Simulation summary

formula & symmetry & case & method & remark & result \\
\hline
InAl3P3As & Pmm2 & at 1.5 GPa & WC+SOC & - & calculated minimum direct band gap 1.374 eV \\
HfSi & F-43m & - & DFT-r2SCAN & - & calculated minimum direct band gap 0.316 eV \\
CsLuInF$_7$ & Amm2 & - & DFT-HSE06 & - & calculated minimum direct band gap 7.049 eV \\
SnGe7Si4 & P1 & - & DFT-HSE06 & - & calculated minimum direct band gap 0.964 eV \\
NaScSeTe & I2$_1$2$_1$2$_1$ & - & MN12-SX & - & calculated minimum direct band gap 3.128 eV \\
InSb$_3$SeTe$_5$ & Pm & - & r2SCAN+D4+SOC & doubtful: the gap is so narrow that the bands may be crossed or inverted & calculated minimum direct band gap 0.545 eV \\
CdSn3O4 & Amm2 & - & HSE06+D3(BJ) & doubtful & calculated minimum direct band gap 1.880 eV \\
zinc-blende BeS & - & -1% (110) biaxial strain & DSH & - & calculated minimum direct band gap 7.346 eV \\
SeO$_2$ & Fdd2 & - & DFT-HSE06 & doubtful: two programs disagree under PBEsol & calculated minimum direct band gap 4.859 eV \\
RbZnAuS2 & Cmme & - & DFT-r2SCAN & - & calculated minimum direct band gap 2.242 eV \\
Na2MoO2Se2 & C2/c & - & DFT-HSE06 & doubtful: it relaxed to a cell whose proportions differ from the given one's by over 8% & calculated minimum direct band gap 2.468 eV; hole effective mass (harmonic mean over directions) 1.463 mₑ; Voigt–Reuss–Hill shear modulus 7.51 GPa; VRH-averaged elastic modulus E 19.71 GPa; Poisson's ratio (Voigt–Reuss–Hill average) 0.311; v$_L$ (polycrystal) 2.882 km/s \\
ordered MgSe$_{0.5}$Te$_{0.5}$ & I-42d & at a pressure of 1.5 GPa & DD-RSH-CAM & - & calculated minimum direct band gap 3.799 eV \\
LiS & P-1 & lattice parameters set to LiSe values & DFT-HSE06 & - & calculated minimum direct band gap 3.219 eV \\
MoN2 & P63/mmc & - & RS-DDH & - & calculated minimum direct band gap 1.487 eV \\
AgNO$_3$ & R-3c & - & DFT-HSE06 & - & calculated minimum direct band gap 3.876 eV \\
TaGaSCl$_4$ & C2 & - & r2SCAN+rVV10 & - & calculated minimum direct band gap 2.493 eV \\
Pb2In2O5 & P4/mmm & - & MS2 & - & calculated minimum direct band gap 1.063 eV \\
ordered Ga$_{0.8}$Al$_{0.2}$P & I-4 & - & DFT (LDA) & - & calculated minimum direct band gap 2.046 eV \\
zinc-blende Si$_{0.5}$Ge$_{0.5}$ & - & +2.4% (110) biaxial strain & TPSSh & - & calculated minimum direct band gap 1.995 eV; strain-induced change in total energy 6.295 meV per atom; mean in-plane stress σ$_∥$ (positive = tensile) 4.530 GPa \\
MgZnCuInS$_4$ & I-4 & +6.75% [001]/[110] shear strain & DFT-PBEsol & - & calculated minimum direct band gap 0.858 eV \\
Li$_2$CdGeBr$_6$ & R3 & lattice parameters set to Li$_2$CdSnBr$_6$ values & HISS & - & calculated minimum direct band gap 3.969 eV \\
Pb$_3$Ga$_2$O$_6$ & I4/mmm & - & r2SCANh & - & calculated minimum direct band gap 2.563 eV \\
CsMg4PAs2 & P4/mmm & at 4.5 GPa & vdW-DF3-opt1 & - & calculated minimum direct band gap 0.874 eV \\
ordered ZnSe$_{0.75}$Te$_{0.25}$ & Pmm2 & - & PBE0-1/3 & - & calculated minimum direct band gap 3.257 eV \\